Calculated properties

| crystal | case | method | remark | log10 of the rate constant of the reaction from the adsorbed state in s⁻¹ (250 °C) |
|---|---|---|---|---|
| amorphous HfO2 surface bearing 6.7 OH groups per nm² | reaction O-H* + Hf(MeCp)2Me2 → O-Hf(MeCp)Me2* + MeCpH (Hf(MeCp)2Me2 = dimethylbis(methylcyclopentadienyl)hafnium) at a full inhibitor layer of acetic acid (bound by AcOH + OH* → C2H3O2* + H2O; 6.7 per nm²), less one molecule per cell,, 1.19 nm² supercell, gas pressure 10 Pa | transition-state theory on optB88-vdW//r2SCAN+rVV10 | not checked against measurements; a higher saddle may lie on the way; a surface atom is drawn up, over an unknown barrier; from a constrained structure, not a true saddle; one patch of a glass that a learned potential made; the true top may be higher; with estimated vibrations | -9.9 |
| amorphous Si3N4 with 4.3 NH2 and 4.3 NH per nm² | reaction [C2H3O2]* + Hf(OiPr)4 → OiPr* + [C2H3O2]Hf(OiPr)3 (Hf(OiPr)4 = tetraisopropoxohafnium) at a full inhibitor layer of acetic acid (bound by AcOH + NH2* → C2H3O2* + NH3; 4.3 per nm²), 1.16 nm² cell, gas at 10 Pa | transition-state theory on HSE06-D3(BJ)//r2SCAN+rVV10 | not checked against measurements; crowded by its periodic images; its edge-sharing tetrahedra may be unusually reactive; one patch of a glass that a learned potential made; the slab has a lower form; with estimated vibrations | -11.7 |